With MACE-MPA-0 (machine-learned potential), we obtain for ScFeO3 (R32) (remark: not the ground state) a bulk modulus of 173 GPa.